DFT results

Compound, Space group, Case, Functional, Remark, Result
beta-Ga2O3, "C2/m, no. 12", "In-on-Ga substitution next to an In-on-Ga substitution, charge 0, on the Ga site with 6 O at 1.94 to 2.07 Å, atom: O with 3 Ga at 1.85 to 1.95 Å, 3.3 Å from the defect", PBEsol ΔSCF on r2SCAN geometries, such values missed their lab check, O 1s XPS chemical shift vs. the equivalent site in the defect-free crystal 0.11 eV; O 1s core-level binding energy shift relative to the average over O sites in the perfect crystal 0.22 eV
"hydroxylated α-Al2O3(0001), with 15.3 bridging OH per nm²", -, "N atom (in C12H29N3Ta; bonded to 2 C and Ta; one of 2 alike) of the adsorbed product of the step O-H* + Ta(NtBu)(NEt2)3 → O-Ta(NtBu)(NEt2)2* + HNEt2, coverage 0.73 per nm²", PBEsol ΔSCF on r2SCAN+rVV10 geometries, "its lab check passed, but had no case like this; the product may have lower forms", BE(N 1s) relative to E_vac of the surface prior to adsorption (single-line experimental calibration) 401.59 eV
La substituting for Al near the a-Al2O3/a-InGaZnO4 interface, -, distance from interface 1 into the amorphous Al2O3: 1.1 Å, TASK, one site in one model; shallow levels aren't counted; includes a wider rearrangement of the stack, most stable charge state over the full EF range of the a-InGaZnO4 bandgap 0.00 e
monoclinic HfO2, "P2_1/c, no. 14", "Ba-on-Hf substitution next to a Ti-on-Hf substitution, charge -2, atom: O with 1 Ti at 1.76 Å, 1 Hf at 2.11 Å and 1 Ba at 2.43 Å, 1.8 Å from the defect", PBEsol ΔSCF on r2SCAN geometries, such values missed their lab check, O 1s XPS chemical shift vs. the equivalent site in the defect-free crystal -0.50 eV; O 1s core-level binding energy shift relative to the average over O sites in the perfect crystal -0.74 eV